Computed values

- CoCu (#187): MACE-MPA-0 (machine-learned potential) elastic constant C44 46.97 GPa
- YCoGa5 (#123), Ni_Co, 1-in-4 replacement: DFT (PBE) substitution energy -0.03 eV